formula, space group, system, functional, result, measured
rhombohedral Al2GaInO6, R-3, +0.5% [0001] uniaxial strain, DFT-PBEsol, "frequency of the lowest Γ-point optical mode (negative values denote imaginary frequencies) 119.1 cm-1; lattice thermal conductivity at 300 K, averaged over x, y and z 9.120 W/m-K; lattice thermal conductivity perpendicular to the c axis at 300 K 10.13 W/m-K; c-axis lattice thermal conductivity at 300 K 7.106 W/m-K; lattice thermal conductivity (κ_xx + κ_yy + κ_zz)/3 at 300 K with one isotope per element 9.139 W/m-K", -
cubic MgS2, Pa-3, -1% biaxial strain parallel to (001), DFT-r2SCAN, "frequency of the lowest Γ-point optical mode (negative values denote imaginary frequencies) 126.3 cm-1; lattice thermal conductivity at 300 K, averaged over x, y and z 12.12 W/m-K; lattice thermal conductivity (κ_xx + κ_yy + κ_zz)/3 at 300 K with one isotope per element 12.43 W/m-K", -
tetragonal ZrO2, P42/nmc, -, DFT-PBEsol, frequency of the lowest Γ-point optical mode (negative values denote imaginary frequencies) 115.3 cm-1; mean clamped-ion dielectric constant 5.588; static refractive index n(0) averaged over directions 2.364; refractive index difference n_e − n_o -0.129, "electronic permittivity = 4.9 (tetragonal, orientation average); ZrO2 (baddeleyite, P21/c): size of the birefringence = 0.07 (single crystal, at 589 nm); ZrO2 (tetragonal, P42/nmc): refractive index = 2.05 (film, visible region, approximate)"
C11b AlCr2, I4/mmm, -, DFT-PBEsol, frequency of the lowest Γ-point optical mode (negative values denote imaginary frequencies) 218.1 cm-1, -
trigonal PdV2SrSe8, P-3, -, DFT-PBEsol, frequency of the lowest Γ-point optical mode (negative values denote imaginary frequencies) 37.22 cm-1, -
SrAu5, P6/mmm, -, DFT-r2SCAN, frequency of the lowest Γ-point optical mode (negative values denote imaginary frequencies) 42.31 cm-1; phonon-limited basal-plane resistivity at 300 K 23.63 micro-ohm cm; e-ph resistivity at 300 K (I ∥ c) 8.256 micro-ohm cm; EPC constant λ 0.490; electron mean free path λ (300 K) 9.023 nm, -
monoclinic WCa3O6, P21/c, -1.2% biaxial strain parallel to (100), DFT-r2SCAN, frequency of the lowest Γ-point optical mode (negative values denote imaginary frequencies) 76.97 cm-1, -
orthorhombic Ta3Ge2Si4, C222, -, SevenNet-l3i5 (machine-learned potential), frequency of the lowest Γ-point optical mode (negative values denote imaginary frequencies) 101.5 cm-1, -
monoclinic AlB3SbAs3, Pm, -, DFT-HSE06, frequency of the lowest Γ-point optical mode (negative values denote imaginary frequencies) 84.79 cm-1, -
HfO2, Pmn21, +3.38% shear strain between [100] and [010], DFT-PBEsol, frequency of the lowest Γ-point optical mode (negative values denote imaginary frequencies) 114.2 cm-1; mean clamped-ion dielectric constant 5.112; static refractive index n(0) averaged over directions 2.261, "unstrained HfO2 (phase not stated): electronic permittivity = 4 (from refractive index squared), refractive index = 1.95 (infrared)"
tetragonal AlIn4P5, I-4, -, DFT-PBEsol, frequency of the lowest Γ-point optical mode (negative values denote imaginary frequencies) 75.14 cm-1, -
tetragonal Ru2HfSb2, I4/mmm, -, PET-MAD-S 1.6 (machine-learned potential), frequency of the lowest Γ-point optical mode (negative values denote imaginary frequencies) 16.44 cm-1, -
hexagonal CoNiTa, P63/mmc, -, MACE-MPA-0 (machine-learned potential), frequency of the lowest Γ-point optical mode (negative values denote imaginary frequencies) 44.99 cm-1, -
trigonal In4N3As, P3m1, -3.6% [0001] uniaxial strain, SOGGA, frequency of the lowest Γ-point optical mode (negative values denote imaginary frequencies) 27.14 cm-1, -
rhombohedral ZnGeSe2, R3m, -, rev-vdW-DF2, frequency of the lowest Γ-point optical mode (negative values denote imaginary frequencies) 37.79 cm-1, -
cubic AlTl2NaF6, Fm-3m, -, WC, frequency of the lowest Γ-point optical mode (negative values denote imaginary frequencies) 49.43 cm-1, -
HgMg2ZnSeTe3, Amm2, -, DFT-PBEsol, frequency of the lowest Γ-point optical mode (negative values denote imaginary frequencies) 17.44 cm-1, -
perovskite RuYO3, -, +2.4% biaxial strain parallel to (010), DFT-r2SCAN, frequency of the lowest Γ-point optical mode (negative values denote imaginary frequencies) 102.7 cm-1, -
hexagonal Zr2Nb, P6/mmm, -, DFT-PBEsol, frequency of the lowest Γ-point optical mode (negative values denote imaginary frequencies) -32.78 cm-1, -
monoclinic Tl2RbKO2, Cm, -, DFT-HSE06, frequency of the lowest Γ-point optical mode (negative values denote imaginary frequencies) 49.22 cm-1, -
hexagonal Al2Ni3Ca, P6/mmm, -, DFT-r2SCAN, frequency of the lowest Γ-point optical mode (negative values denote imaginary frequencies) 16.88 cm-1, -
MgZrAuAg, F-43m, -, EAM (force field), frequency of the lowest Γ-point optical mode (negative values denote imaginary frequencies) 100.9 cm-1, -
monoclinic TiCrNaS4, Cm, at 5 GPa, MACE-MPA-0 (machine-learned potential), frequency of the lowest Γ-point optical mode (negative values denote imaginary frequencies) 88.32 cm-1, -
hexagonal AlCu2Zr, P63/mmc, -, MACE-MPA-0 (machine-learned potential), frequency of the lowest Γ-point optical mode (negative values denote imaginary frequencies) 101.7 cm-1, -
stannite SnHgCu2Te4, -, -, PET-MAD-S 1.6 (machine-learned potential), frequency of the lowest Γ-point optical mode (negative values denote imaginary frequencies) 34.87 cm-1, -
BaAgZn2Ga, Imm2, at 4 GPa, DFT-PBEsol, frequency of the lowest Γ-point optical mode (negative values denote imaginary frequencies) 36.33 cm-1, -
kotulskite (PdTe), -, -, PET-OMat-S (machine-learned potential), frequency of the lowest Γ-point optical mode (negative values denote imaginary frequencies) 68.02 cm-1, -
hexagonal AgCu3, P-6m2, -, EAM (force field), frequency of the lowest Γ-point optical mode (negative values denote imaginary frequencies) 50.86 cm-1, -
monoclinic Pb2RbCsSTe2, Cm, strained +3.6% in shear between [001] and [010], DFT-PBEsol, frequency of the lowest Γ-point optical mode (negative values denote imaginary frequencies) 16.07 cm-1, -
rhombohedral Ga2O3, R-3, -, DFT-r2SCAN, frequency of the lowest Γ-point optical mode (negative values denote imaginary frequencies) 135.0 cm-1; mean clamped-ion dielectric constant 3.855; static refractive index n(0) averaged over directions 1.963, "Ga2O3 (C2/m): refractive index = 1.93; Ga2O3 (β, C2/m): electronic permittivity = 3.57"
orthorhombic YSI, Pmmn, -, rVV10, frequency of the lowest Γ-point optical mode (negative values denote imaginary frequencies) 40.13 cm-1, -
monoclinic PtPdSr2H8, C2/m, -, DFT-PBEsol, frequency of the lowest Γ-point optical mode (negative values denote imaginary frequencies) 66.35 cm-1, -